Computed values

Calculations on TaTlCsCl6 (P3m1, No. 156) with r2SCAN meta-GGA yield a volume of 29 Å³/atom.
With PET-MAD-S 1.6 (machine-learned potential), we obtain for the Sc3Sb2Te(100) surface (C2/m, No. 12) (slab thickness = 14.5 Å) a surface energy of 0.5 J/m2.
With PBEsol+DMFT, we obtain for a platinum dopant on a rhodium site (Pt_Rh) in SnRh2Cr (P4/mmm, No. 123) (sublattice concentration 1/16) a largest lasting moment of a d shell in the paramagnet of 3.794 μB and a largest instantaneous moment of a d shell of 3.973 μB.
With BLYP, we obtain for Pt2RhTi3 (P4/mmm, No. 123) a density of states within about 0.4 eV of the Fermi level of 1.106 states/eV per atom.
With r2SCAN+rVV10, we obtain for a nanosheet of InTl5S4 (C2/m, No. 12) (1 layer thick) a cleavage energy of 0.4 J/m2.
With HSE06 hybrid DFT, we obtain for Ca2NbN3 (C2/c) a theoretical band gap of 2.1 eV.
Calculations on a silicon dopant on a tin site (Si_Sn) (next to 1 Ge and 3 Sn) in SnGe2 (Cm, No. 8) (sublattice concentration 1/12) with vdW-DF2 (remark: doubtful: the average over energy may be far from the value at the Fermi level itself, and can even change the other way) yield a density of states within about 0.4 eV of the Fermi level of 0.087 states/eV per atom.
With r2SCAN+rVV10, we obtain for a neutral nickel vacancy defect (Vac_Ni) (site 2 of 3) in Ni6Sb (P4/mmm, No. 123) (periodic cell with 28 atoms) a density of states within about 0.4 eV of the Fermi level of 0.953 states/eV per atom, a spin polarisation near the Fermi level of -54.89 %, a net spin moment of the cell of 11.02 μB and a largest spin moment on one atom of 0.907 μB.
Calculations on Mo13NbTa2 (P4/mmm, No. 123) with GGA-PBEsol yield a volume of 16 Å³/atom.
With HSE06 hybrid DFT, we obtain for the MnNaRb2O4(010) surface (P2_1/m, No. 11) (slab thickness = 5.9 Å) a magnetic moment of 0.2 μB/atom.
Calculations on an iodine dopant on a sulfur site (I_S) (site 5 of 10) in Mo2NbTa2S10 (P1, No. 1) (sublattice concentration 1/20) with r2SCAN+D3(BJ) yield a substitution energy of 0.5 eV.
Calculations on PdPt2Y (P4/mmm, No. 123) with r2SCAN meta-GGA yield a lattice constant a of 4.064 Å and a lattice constant c of 4.163 Å.
With HSE06 hybrid DFT, we obtain for the (100) surface of Ta4FeCo (I422) (6.0 Å film) a work function of 3.4 eV.
With HSE06 hybrid DFT, we obtain for C substituting for N (site 3 of 6) in YSc2In3N6 (Pmm2) (1 in 12) a theoretical gap between filled and empty levels of 0.000 eV.
Calculations on a neutral potassium vacancy defect (Vac_K) (14-fold site) in ordered KLiS0.5Se0.5 (P4mm, No. 99) (periodic cell with 24 atoms) with r2SCAN meta-GGA yield a largest spin moment on one atom of 0.128 μB.
With HSE06 hybrid DFT, we obtain for a neutral In vacancy (next to 6 In, 4 Ti and 2 Zr) in ZrTi2In5 (I4/mmm) (32-atom cell, from the pure elements) (remark: doubtful: it includes the strain energy of another functional's geometry) a formation energy of 2.1 eV.